First-principles data

Formula & Functional & Energy of formation [eV per atom] & experiment \\
\hline
C-type yttrium oxide & MACE-MPA-0+D3(BJ) (machine-learned potential) & -3.79 & formation enthalpy -440 kcal/mol (298 K) \\